{"formula": "Bi3SbSe6", "sg": "Pm, monoclinic", "xc": "LDA", "remark": "doubtful: it includes the strain energy of another functional's geometry", "ΔE_mix vs. R-3m Bi2Se3 and R-3m Sb2Se3 [meV/atom]": 2.054}